First-principles data

crystal & space group & functional & E$_{form}$ [eV atom⁻¹] \\
\hline
TmNiSi$_2$ (thulium nickel silicide) & Cmcm, orthorhombic & r2SCAN & -0.86 \\
Cu$_3$TeSe$_4$ & Cmmm, orthorhombic & r2SCAN+rVV10 & -0.02 \\
FePt$_2$ intermetallic & I4$_1$/amd, tetragonal & r2SCAN & -0.31 \\
IrP$_3$O$_9$ & P$\bar{1}$, triclinic & r2SCAN+rVV10 & -1.96 \\
Si$_2$BP & I$\bar{4}$2d, tetragonal & r2SCAN+rVV10 & -0.21 \\
AgGe$_2$Te$_3$ & Immm, orthorhombic & r2SCAN+rVV10 & -0.04 \\
BiGaO4 & Cmmm & HSE06 & -1.17 \\
Bi$_2$NiMnO$_6$ (bismuth nickel manganese oxide) & P2$_1$/c, monoclinic & r2SCAN & -1.49 \\